DFT results

We ran HSE06 ΔSCF on r²SCAN+rVV10 geometries on an O atom (bonded to H and C; donating an H bond to F) of intact adsorbed CF3COOH on HfO2(-111) (monoclinic, fluorinated, F coverage 18.3 nm⁻²) (adsorption density 0.76 nm⁻²) (remark: not checked against measurements; the surface is metastable, as it has a lower form; a bond of the surface opens) and found that its O 1s core-electron binding energy shift (ΔCEBE) relative to the O with bonded neighbours H and C in CF3COOH vapour is -0.28 eV.

When an O atom (neighbours Zn at 1.91 Å (which has 4 O), Ga at 1.94 Å (5 O), Ga at 1.97 Å (5 O), Zn at 2.25 Å (5 O)) in amorphous In-Ga-Zn oxide (In:Ga:Zn = 2:1:2) (defect-free, quenched sample 6) is calculated with HSE06 ΔSCF on r²SCAN geometries (remark: not checked against measurements; a learned potential made the glass), the EB(O 1s) − ⟨EB(O 1s, defect-free film)⟩ is -0.28 eV.

We ran PBEsol ΔSCF on HSE06 geometries on an O atom (bonded to 1 Al at 1.86 Å and 2 In at 2.02 to 2.15 Å; 4.6 Å from the defect's centre; 0.6 Å into the amorphous In3GaZn2O8 from the interface) at an O vacancy (charge 0; 1.2 Å into the amorphous Al2O3 from the interface) in a stack of amorphous Al2O3 on amorphous In3GaZn2O8 (remark: atoms' shifts narrowly missed their lab check; one small model of the interface) and found that its O 1s binding energy shift relative to the average inside the defect-free amorphous In3GaZn2O8 is -0.39 eV, its O 1s binding energy shift due to initial-state effects, relative to the line averaged over the interior of the amorphous In3GaZn2O8 before the defect is introduced is -0.75 eV and its final-state shift ΔEFS(O 1s) vs. the mean line inside a-In3GaZn2O8 without the defect is 0.36 eV.

We ran r²SCAN ΔSCF on an O atom (neighbours Ga at 1.92 Å (which has 4 O), Ga at 1.99 Å (5 O), In at 2.29 Å (5 O), In at 2.49 Å (5 O); 2.53 Å from the defect) at an O vacancy (charge +2; the missing O was bonded to 2 In and 2 Ga; nearest metals Ga at 2.1 Å, In at 2.3 Å, Ga at 2.4 Å, In at 2.7 Å and Ga at 3.3 Å) in amorphous phase of In-Ga-Zn-O with 2:3:1 cation stoichiometry (remark: not checked against measurements; a learned potential made the glass; without the cell's charged background, about 0.2 eV higher per unit of positive charge) and found that its EB(O 1s) − ⟨EB(O 1s, defect-free film)⟩ is 0.71 eV.

When an O atom (bonded to 1 H at 0.99 Å and 3 Hf at 2.23 to 2.66 Å; bonded to the added H; 2.8 Å into the amorphous HfO2 from the electrode's outer plane) at H on O's site (1.9 Å into the amorphous HfO2 from the electrode's outer plane) in a stack of amorphous HfO2 between Pt(111) electrodes is calculated with LAK ΔSCF on r²SCAN geometries (remark: atoms' shifts narrowly missed their lab check; one small model of the interface; the stack has a lower, rebuilt form; includes a wider rearrangement of the stack; atoms move off their sites; the shift's zero is unsure by a few tenths of an eV), the O 1s CLS vs. the mean BE 3–5.5 Å from the metal in defect-free a-HfO2 is 1.09 eV.

When an O atom (in H2O; bonded to 2 H, and to In of the surface; donating an H bond to O) of reacted H2O2 (split into O (on P) and H2O (on In)) on bare InP (110) substrate (adsorption density 0.68 nm⁻²) is calculated with r²SCAN ΔSCF on r²SCAN+rVV10 geometries (remark: not checked against measurements; other products may be lower), the O 1s core-level shift with respect to O bound to H and another O in gaseous H2O2 is -3.28 eV, the initial-state effect on the oxygen 1s binding-energy shift with respect to O bound to H and O in gas-phase H2O2 is -0.60 eV and the O 1s CLS final-state component relative to gas-phase H2O2 O bound to H and O is -2.68 eV.

We ran LAK ΔSCF on r²SCAN geometries on an O atom (neighbours Zn at 1.87 Å (which has 4 O), In at 2.04 Å (5 O), In at 2.16 Å (6 O); 2.88 Å from the defect) at an O vacancy holding one H (charge -1; as H on metal; the missing O was bonded to 3 In and 1 Ga; nearest metals In at 2.2 Å, In at 2.6 Å, Ga at 2.7 Å, In at 2.8 Å and In at 3.3 Å) in amorphous phase of In-Ga-Zn-O with 5:1:6 cation stoichiometry (remark: not checked against measurements; a learned potential made the glass; it may ionize in a larger cell; metals trap two of the electrons, and in HSE06 such forms are almost never as stable as charge +1; without the cell's charged background, about 0.2 eV higher per unit of positive charge) and found that its EB(O 1s) − ⟨EB(O 1s, defect-free film)⟩ is -1.13 eV.

When the O atom (of those within 4 Å) whose 1s level changes most at an O vacancy (charge 0) in amorphous InZnO_x (In/Zn = 5/1) is calculated with r²SCAN ΔSCF (remark: not checked against measurements; a learned potential made the glass; most sites may ionize in a larger cell; some sites aren't minima in HSE06; some sites include a lasting rearrangement of the glass), the O 1s BE shift vs. the defect-free film's O mean (average of 21 sites) is 0.05 eV, the O 1s core-level binding energy shift relative to the O average in the defect-free film (minimum over 21 sites) is -0.92 eV, the O 1s BE shift vs. the defect-free film's O mean (highest of 21 sites) is 0.58 eV, the 1σ width of the O 1s core-level shift (CLS) distribution for 21 sites is 0.39 eV, the ΔBE(O 1s) vs. the defect-free film's O mean, avg. of the 3 sites bonded to 2 In + 2 Zn is 0.02 eV and the mean O 1s core-level binding-energy shift over the 4 sites bonded to 3 In (relative to the O mean in the defect-free film) is -0.48 eV.

When an O atom (bonded to 2 Si at 1.62 to 1.65 Å with an angle of 135°; 3.3 Å from the defect's centre; 1.1 Å into the amorphous SiO2 from the interface) at a Si vacancy (charge 0; 2.0 Å into the Si0.75Ge0.25 from the interface) in a stack of SiO2 on Si0.75Ge0.25(001) strained to Si is calculated with PBEsol ΔSCF on HSE06 geometries (remark: atoms' shifts narrowly missed their lab check; one small model of the interface; the alloy is an ordered stand-in; atoms move off their sites), the O 1s binding energy shift relative to the average inside the defect-free amorphous SiO2 is -0.73 eV, the O 1s binding energy shift due to initial-state effects, relative to the line averaged over the interior of the amorphous SiO2 before the defect is introduced is -0.02 eV and the final-state shift ΔEFS(O 1s) vs. the mean line inside a-SiO2 without the defect is -0.71 eV.

When an O atom (bonded to 2 Si at 1.62 Å with an angle of 116°; 3.7 Å from the defect's centre; 1.7 Å into the amorphous SiO2 from the interface) at an O vacancy (charge +2; 0.6 Å into the amorphous SiO2 from the interface) in a stack of orthorhombic Hf0.5Zr0.5O2(100) film on an amorphous SiO2 substrate is calculated with HSE06 ΔSCF (remark: atoms' shifts narrowly missed their lab check; one small model of the interface; the alloy is an ordered stand-in; includes a wider rearrangement of the stack; atoms move off their sites; includes this model's interface dipole), the O 1s XPS shift relative to the mean line of pristine orthorhombic Hf0.5Zr0.5O2 is 2.09 eV.

We ran PBEsol ΔSCF on r²SCAN+rVV10 geometries on an O atom (in C4H13N2O3Si; bonded to 2 O) of the adsorbed product of the step O-SiH(NMe2)2* + O3 → O-Si(NMe2)2(OOOH)* (earlier: SiH(NMe2)3 binds at O-H and loses NMe2 as HNMe2) on α-cristobalite SiO2(101) surface with 4.9 single silanol groups per nm² (adsorption density 0.61 nm⁻²) (remark: not checked against measurements; the product may have lower forms; less sure, as electrons probably drifted into a level that the hole pulls down) and found that its ΔBE O 1s (ref. O bonded to 2 O in gas-phase O3) is -6.64 eV.

We ran HSE06 ΔSCF on r²SCAN geometries on an O atom (neighbours Zn at 1.95 Å (which has 4 O), In at 2.11 Å (6 O), In at 2.13 Å (5 O)) in amorphous phase of In-Ga-Zn-O with 1:3:6 cation stoichiometry (non-defective cell, melt-quench realization 7) (remark: not checked against measurements; a learned potential made the glass) and found that its EB(O 1s) − ⟨EB(O 1s, defect-free film)⟩ is -1.24 eV.

When an O atom (neighbours Ga at 1.87 Å (which has 4 O), Zn at 1.96 Å (4 O), In at 2.07 Å (4 O); 3.14 Å from the defect) at interstitial H (charge -1; as H on metal; nearest metals Zn at 1.9 Å, In at 1.9 Å, Zn at 2.2 Å, Zn at 2.5 Å and Zn at 3.2 Å) in amorphous phase of In-Ga-Zn-O with 1:1:4 cation stoichiometry is calculated with r²SCAN ΔSCF (remark: not checked against measurements; a learned potential made the glass; usually not the lowest form at this charge; includes a lasting rearrangement of the glass; without the cell's charged background, about 0.2 eV higher per unit of positive charge), the EB(O 1s) − ⟨EB(O 1s, defect-free film)⟩ is -0.10 eV.

When an O atom (bonded to 1 Ti at 2.04 Å and 2 Hf at 2.04 to 2.08 Å; 2.4 Å from the defect's centre; 2.2 Å into the amorphous HfO2 from the electrode's outer plane) at interstitial H (0.9 Å outside the electrode's outer plane) in a stack of non-crystalline HfO2 confined between the (001) faces of two Ti3AlC electrodes is calculated with r²SCAN ΔSCF (remark: atoms' shifts narrowly missed their lab check; one small model of the interface; the stack's own moments are left out; the shift's zero is unsure by a few tenths of an eV), the O 1s CLS vs. the mean BE 3–5.5 Å from the metal in defect-free a-HfO2 is -0.35 eV.

We ran PBEsol ΔSCF on r²SCAN+rVV10 geometries on an O atom (in C8H10O2Ru; bonded to C; the higher in binding energy of 2 such) of the adsorbed product of the step Ru(dmbd)(CO)3 → Ru(dmbd)(CO)2* + CO* (dmbd = 2,3-dimethylbutadiene) on Pt(111)-(2×2) with 0.25 ML of O in fcc sites (adsorption density 0.94 nm⁻²) (remark: not checked against measurements; the program warned about the relaxation's electronic state; the product may have lower forms) and found that its ΔBE(O 1s) vs. O bonded to C in Ru(dmbd)(CO)3(g) (adsorbate-free surface work function added) is -1.89 eV.

When an O atom (bonded to 2 Si at 1.61 to 1.68 Å with an angle of 119°; 3.1 Å from the defect's centre; 0.4 Å into the amorphous SiO2 from the interface) at a Ge dangling bond (backed by two Si and one Ge) (charge -1; 0.9 Å into the Si0.25Ge0.75 from the interface) in a stack of unstrained Si0.25Ge0.75(001) with an overlayer of SiO2 is calculated with r²SCAN ΔSCF on HSE06 geometries (remark: atoms' shifts narrowly missed their lab check; one small model of the interface; the alloy is an ordered stand-in), the O 1s binding energy shift relative to the average inside the defect-free amorphous SiO2 is -1.89 eV.

When an O atom (bonded to H and C, and to Si of the surface) of intact adsorbed MeOH on clean silicon (111) surface with its 2×2 adatom–rest-atom reconstruction (adsorption density 0.65 nm⁻²) is calculated with PBEsol ΔSCF on r²SCAN+rVV10 geometries (remark: not checked against measurements; the real surface's full reconstruction is left out; less sure, as electrons probably drifted into a level that the hole pulls down), the O 1s CLS (ref. O bonded to H and C in MeOH gas) is 0.63 eV.

We ran PBEsol ΔSCF on HSE06 geometries on an O atom (bonded to 2 Si at 1.61 to 1.64 Å with an angle of 149°; 2.4 Å from the defect's centre; 0.4 Å into the amorphous SiO2 from the interface) at interstitial H (charge +1; 0.6 Å into the Si from the interface) in a stack of SiO2 on (110) silicon (remark: atoms' shifts narrowly missed their lab check; one small model of the interface) and found that its ΔEB(O 1s) relative to the same atom in the defect-free system is 0.68 eV, its O 1s initial-state shift referenced to the same atom without the defect is 0.73 eV and its final-state (screening) contribution to the O 1s binding energy shift relative to the same atom in the defect-free structure is -0.05 eV.

When an O atom (in C2H6GaO3; bonded to O and C) of the adsorbed product of the step O-GaMe2* + O3 → O-GaMe(OOOMe)* (earlier: GaMe3 binds at O-H and loses Me as CH4) on hydroxylated β-Ga2O3(010), with 5.8 terminal OH and 5.8 bridging OH per nm² (coverage 0.73 per nm²) is calculated with r²SCAN ΔSCF on r²SCAN+rVV10 geometries (remark: not checked against measurements; the product may have lower forms; less sure, as electrons probably drifted into a level that the hole pulls down), the chemical shift ΔEb of the oxygen 1s binding energy relative to oxygen bonded to oxygen in O3 vapour is -2.93 eV and the final-state effect on the oxygen 1s core-level shift from oxygen bonded to another O atom in an isolated O3 molecule is -1.95 eV.

We ran HSE06 ΔSCF on r²SCAN geometries on Sc on Zr's site next to Sc on Zr's site in monoclinic ZrO2 (space group P21/c) (charge 0, atom: O with 1 O at 1.48 Å and 2 Sc at 2.10 to 2.26 Å, 2.1 Å from the defect) (remark: such values missed their lab check) and found that its oxygen 1s core-electron binding energy minus its value at the same site in the defect-free lattice is 2.41 eV and its O 1s BE shift referenced to the mean over O sites in the pristine host is 2.17 eV.

When an O atom (neighbours Ga at 1.85 Å (which has 4 O), Ga at 1.92 Å (4 O), In at 2.10 Å (6 O); 2.37 Å from the defect) at interstitial H (charge -1; as H on metal; nearest metals Ga at 1.7 Å, Zn at 1.8 Å, Zn at 2.3 Å, Ga at 2.4 Å and Ga at 3.5 Å) in amorphous In-Ga-Zn oxide (In:Ga:Zn = 1:1:2) is calculated with LAK ΔSCF on r²SCAN geometries (remark: not checked against measurements; a learned potential made the glass; usually not the lowest form at this charge; without the cell's charged background, about 0.2 eV higher per unit of positive charge), the EB(O 1s) − ⟨EB(O 1s, defect-free film)⟩ is -0.14 eV.

When P on Si's site next to a vacancy of Zr in ZrSiO4 (space group I41/amd) (charge -3, atom: O with 1 Si at 1.59 Å and 1 Zr at 2.06 Å, 2.2 Å from the defect) is calculated with r²SCAN ΔSCF (remark: such values missed their lab check), the change in oxygen 1s binding energy from its perfect-crystal value is -2.01 eV, the initial-state contribution to the O 1s core-level shift relative to the perfect crystal is -2.05 eV and the ΔEB(O 1s) due to final-state effects (vs. the pristine host) is 0.04 eV.

We ran LAK ΔSCF on r²SCAN geometries on an O atom (neighbours Ga at 1.88 Å (which has 4 O), Zn at 2.14 Å (4 O), In at 2.14 Å (5 O), In at 2.18 Å (6 O); 2.6 Å from the defect) at an O vacancy (charge 0; the missing O was bonded to 2 In and 2 Zn; nearest metals Zn at 1.4 Å, Zn at 1.5 Å, In at 2.4 Å, In at 2.6 Å and Zn at 3.6 Å) in amorphous phase of In-Ga-Zn-O with 3:1:1 cation stoichiometry (remark: not checked against measurements; a learned potential made the glass) and found that its EB(O 1s) − ⟨EB(O 1s, defect-free film)⟩ is 0.47 eV.

We ran r²SCAN ΔSCF on HSE06 geometries on an O atom (bonded to 2 Zn at 1.92 to 2.12 Å and 1 In at 2.12 Å; 5.1 Å from the defect's centre; 2.5 Å into the amorphous InGaZn4O7 from the interface) at N on O's site with added H (charge 0; 6.8 Å into the amorphous InGaZn4O7 from the interface) in a stack of amorphous HfO2 on amorphous InGaZn4O7 (remark: atoms' shifts narrowly missed their lab check; one small model of the interface) and found that its O 1s binding energy shift relative to the average inside the defect-free amorphous InGaZn4O7 is -0.44 eV.

We ran HSE06 ΔSCF on r²SCAN geometries on an O atom (neighbours Zn at 1.98 Å (which has 4 O), In at 2.10 Å (6 O), Zn at 2.11 Å (5 O), In at 2.15 Å (7 O)) in amorphous In-Zn oxide (In:Zn = 2:1) (defect-free, quenched sample 4) (remark: not checked against measurements; a learned potential made the glass) and found that its EB(O 1s) − ⟨EB(O 1s, defect-free film)⟩ is -0.25 eV.

We ran r²SCAN ΔSCF on an O atom (bonded to 2 Hf at 2.08 Å and 2 Mo at 2.27 to 2.41 Å; 2.4 Å from the defect's centre; 1.9 Å into the monoclinic HfO2(010) from the electrode's outer plane) at an O vacancy (4.3 Å into the monoclinic HfO2(010) from the electrode's outer plane) in a stack of Mo(110)/m-HfO2(010)/Mo(110) stack with 5.6 extra O atoms per nm² (remark: atoms' shifts narrowly missed their lab check; one small model of the interface; a lower structure may be missing) and found that its ΔEB(O 1s) relative to the same atom in the defect-free system is -0.02 eV.

We ran HSE06 ΔSCF on r²SCAN geometries on an O atom (neighbours Ga at 1.89 Å (which has 4 O), Ga at 1.97 Å (4 O), Zn at 2.10 Å (4 O), In at 2.19 Å (5 O); 2.48 Å from the defect) at an O vacancy holding one H (charge -1; as H on metal; the missing O was bonded to 2 In, 1 Ga and 1 Zn; nearest metals Zn at 2.0 Å, In at 2.2 Å, In at 2.3 Å, Ga at 2.5 Å and Ga at 3.3 Å) in amorphous In-Ga-Zn oxide (In:Ga:Zn = 4:1:1) (remark: not checked against measurements; a learned potential made the glass; it may ionize in a larger cell; metals trap two of the electrons, and in HSE06 such forms are almost never as stable as charge +1; without the cell's charged background, about 0.2 eV higher per unit of positive charge) and found that its EB(O 1s) − ⟨EB(O 1s, defect-free film)⟩ is 1.06 eV.

We ran PBEsol ΔSCF on HSE06 geometries on an O atom (bonded to 4 Hf at 2.20 to 2.46 Å; 1.3 Å from the defect's centre; 3.0 Å into the amorphous HfO2 from the interface) at an O vacancy (charge +2; 3.7 Å into the amorphous HfO2 from the interface) in a stack of amorphous HfO2/amorphous InGaZnO4 heterostructure (remark: atoms' shifts narrowly missed their lab check; one small model of the interface; includes a wider rearrangement of the stack) and found that its ΔEB(O 1s) relative to the same atom in the defect-free system is 0.53 eV, its O 1s initial-state shift referenced to the same atom without the defect is 0.60 eV and its final-state (screening) contribution to the O 1s binding energy shift relative to the same atom in the defect-free structure is -0.07 eV.

We ran HSE06 ΔSCF on an O atom (bonded to 3 Al at 1.78 to 1.81 Å; 2.6 Å from the defect's centre; 5.3 Å into the amorphous Al2O3 from the other interface) at an O vacancy with added N (charge -1; 5.4 Å into the amorphous Al2O3 from the interface) in a stack of amorphous Al2O3 on amorphous InGa3Zn2O8 (remark: atoms' shifts narrowly missed their lab check; one small model of the interface; includes a wider rearrangement of the stack) and found that its O 1s binding energy shift relative to the average inside the defect-free amorphous Al2O3 is -0.40 eV.

We ran r²SCAN ΔSCF on an O atom (neighbours Ga at 1.83 Å (which has 4 O), Ga at 1.90 Å (4 O), Zn at 2.00 Å (4 O); 2.4 Å from the defect) at an O vacancy (charge +2; the missing O was bonded to 2 Ga and 1 Zn; nearest metals Ga at 2.3 Å, Zn at 2.4 Å, Ga at 2.6 Å, Ga at 3.5 Å and Ga at 3.6 Å) in amorphous phase of In-Ga-Zn-O with 1:4:1 cation stoichiometry (remark: not checked against measurements; a learned potential made the glass; without the cell's charged background, about 0.2 eV higher per unit of positive charge) and found that its EB(O 1s) − ⟨EB(O 1s, defect-free film)⟩ is 0.65 eV.

We ran HSE06 ΔSCF on r²SCAN+rVV10 geometries on an O atom (bonded to H and C; accepting an H bond from O, donating an H bond to O) of intact adsorbed acetic acid on α-Al2O3(0001) after hydroxylation, with 5.1 OH/nm² in terminal and 5.1 OH/nm² in bridging positions (adsorption density 0.73 nm⁻²) (remark: not checked against measurements; a bond of the surface opens) and found that its O 1s core-electron binding energy shift (ΔCEBE) relative to the O with bonded neighbours H and C in AcOH vapour is -0.10 eV.

When an O atom (of a hydroxyl; neighbours Ga at 1.91 Å (which has 4 O), Ga at 1.93 Å (4 O); H at 0.980 Å; 0.98 Å from the defect) at interstitial H (charge -1; as a hydroxyl; nearest metals Ga at 2.4 Å, Ga at 2.4 Å, Zn at 2.6 Å, Ga at 3.2 Å and Ga at 3.3 Å) in amorphous InGaZnO4 cooled from the melt at 3 K/ps is calculated with LAK ΔSCF on r²SCAN geometries (remark: a learned potential made the glass; it may ionize in a larger cell; metals trap two of the electrons, and in HSE06 such forms are almost never as stable as charge +1; without the cell's charged background, about 0.2 eV higher per unit of positive charge), the EB(O 1s) − ⟨EB(O 1s, defect-free film)⟩ is 2.10 eV.